DFT results

We ran r2SCAN+rVV10 on CsGeP in P63mc and found that its E_hull is 109 meV per atom, its cohesion energy is 3.13 eV atom⁻¹ and its density is 4.62 g/cm3.
When B₅Ca₄H₅O₂₀Si₃ in P1 is calculated with r2SCAN, the E_hull is 2 meV per atom, the cohesion energy is 5.94 eV atom⁻¹ and the density is 3.00 g/cm3. Experimentally, B5Ca4H5O20Si3 (bakerite, P21/c) has a density of 2.88 g/cm³ (polycrystal, natural microcrystalline mineral).